DFT results

NiRu7 [#225] | RPA@r2SCAN | ΔE_f 0.15 eV atom⁻¹
Al3P2As [#71] | HSE06 (remark: doubtful: it includes the strain energy of another functional's geometry) | ΔE_f -0.34 eV atom⁻¹